| Formula | Case | Method | Bader effective charge of molybdenum in the ground state [e] | Q_Bader of Mo (final state, incl. core-hole charge) [e] | Range (max − min) of Mo 3d5/2 shifts over like atoms in the initial-state approximation [eV] |
|---|---|---|---|---|---|
| pristine Mo(110) | surface Mo atom (bonded to 10 Mo, and to N of the adsorbate; 0.1 Å above the adsorbate-free surface's top heavy atom; one of 3 alike) beside adsorbed atomic N, θ = 0.89 nm⁻² | r2SCAN on r2SCAN+rVV10 geometries | 0.39 | -0.06 | 0.13 |